Within PBEsol, orthorhombic Rb₂AgSb (Cmcm, orthorhombic) is found to have an electron effective mass of 0.44 m_e.
W4Si3Ge (C2/m) was studied in PET-MAD-S 1.6 (machine-learned potential), where its volume equals 14.9 Å³/atom.
tetragonal Zr₄C₅ (I4/m, tetragonal) was studied in PBEsol, where its volume equals 14.0 Å³/atom.
Within PBEsol, tetragonal Mg₆AuZn (I4/mmm, tetragonal) is found to have a bulk modulus of 48 GPa.
Within r2SCAN, tetragonal CoAl₄ (I4/mmm, tetragonal) is found to have an elastic constant C33 of 160.9 GPa, an elastic constant C44 of 60.45 GPa, a Poisson's ratio (Hill average) of 0.283, a longitudinal speed of sound in a polycrystal of 7.040 km/s, a transverse speed of sound in a polycrystal of 3.871 km/s and an elastic Debye temperature of 531.5 K.
orthorhombic ordered W₀.₅Mo₁.₅Nb (Cmmm, orthorhombic) was studied in HSE06, where its density of states within about 0.2 eV of the Fermi level equals 0.422 states/eV per atom.
Within OFR2, SrCaLaTaO6 (Cm) is found to have a calculated smallest direct gap of 3.917 eV.
monoclinic SrH₂PbO₂BrCl (Cm, monoclinic) (uniaxial strain ε = +3% along [100]) was studied in r2SCAN (remark: without LO-TO splitting), where its highest zone-center phonon equals 3759 cm-1.
Within MACE-MPA-0 (machine-learned potential), rhombohedral Ba₃GeS₂O₃ (R3m, rhombohedral) is found to have a volume of 24.7 Å³/atom.
hexagonal Hf₃VN₄ (P-6m2, hexagonal) (constrained to the Hf₃NbN₄ lattice) was studied in LDA (VWN), where its density of states within about 0.2 eV of the Fermi level equals 0.537 states/eV per atom.
cubic TiPdAuIn (F-43m, cubic) (constrained to the TiPdCuIn lattice) was studied in r2SCAN, where its calculated band gap equals 0.00 eV.
Within MN15-L, tetragonal Y₂O₂Te (I4/mmm, tetragonal) ((110) biaxial strain, ε = +1.6%) is found to have a calculated smallest direct gap of 2.501 eV.
Within PET-MAD-S 1.6 (machine-learned potential), tetragonal Fr₂K₂OCl₂ (I4/mmm, tetragonal) is found to have a lowest optical phonon at the zone centre (negative if imaginary) of 40.63 cm⁻¹.
orthorhombic Ba₂Bi₃ (Immm, orthorhombic) ((001) biaxial strain, ε = -1%) was studied in r2SCAN+D3(BJ), where its density of states within about 0.2 eV of the Fermi level equals 0.401 states/eV per atom, its energy relative to the unstrained cell equals 2.155 meV/atom and its mean in-plane stress, positive in tension equals -0.906 GPa.
Within r2SCAN+D4, monoclinic CaO₂ (C2/c, monoclinic) (+3% uniaxial deformation along [010], cell otherwise fixed) is found to have an energy relative to the unstrained cell of 5.776 meV/atom and a uniaxial stress, positive in tension of 4.950 GPa.
monoclinic Cs₂LaBiTe₄ (P2/m, monoclinic) was studied in r2SCAN+D4 (remark: doubtful), where its electron effective mass equals 0.29 m_e.
Within HSEsol, hexagonal IrB (P6₃/mmc, hexagonal) (remark: without LO-TO splitting) is found to have a highest zone-center phonon of 690 cm-1.
Ca2Rh (I4/mmm) was studied in HISS, where its calculated band gap equals 0.00 eV.
Within r2SCAN, cubic Sc₅AgSe₈ (F-43m, cubic) is found to have a hole mass (harmonic mean over directions) of 0.681 m_e.
Within MACE-MPA-0 (machine-learned potential), monoclinic YInGe₂O₇ (C2, monoclinic) is found to have a bulk modulus of 120 GPa.
rhombohedral Ba₂RhPd (R3m, rhombohedral) (+2.25% uniaxial deformation along [1-100], cell otherwise fixed) was studied in HISS+SOC, where its density of states within about 0.2 eV of the Fermi level equals 0.552 states/eV per atom, its mean Fermi velocity equals 3.357 10⁵ m/s, its energy relative to the unstrained cell equals 3.274 meV/atom and its uniaxial stress, positive in tension equals 1.104 GPa.
Within vdW-DF2, hexagonal LaTi₃ (P-6m2, hexagonal) (remark: doubtful) is found to have a mean Fermi velocity of 1.854 10⁵ m/s.
rhombohedral SrNi₂Cd (R-3m, rhombohedral) was studied in MACE-MPA-0 (machine-learned potential), where its lowest optical phonon at the zone centre (negative if imaginary) equals 69.46 cm⁻¹.
Within r2SCAN, rhombohedral CdGaAsS (R3m, rhombohedral) is found to have a hole mass (harmonic mean over directions) of 0.148 m_e, a shear modulus (Hill average) of 31.02 GPa, a Young's modulus (Hill average) of 80.51 GPa, an elastic constant C11 of 112.0 GPa and an elastic constant C12 of 42.15 GPa.